DFT results

With r2SCAN, we obtain for KInCl4 (Pnna) a formation energy of -1.69 eV per atom.

Calculations on LaSnSbO₆ (R3, #146) with HSE06 yield a formation energy of -2.01 eV per atom.

Calculations on RbAuTe₂ (P4/mbm, #127) with r²SCAN+rVV10 yield a formation energy of -0.60 eV per atom.

With vdW-DF3-opt2, we obtain for Pb3TeI3Cl (P-3m1) a formation energy of -0.68 eV per atom.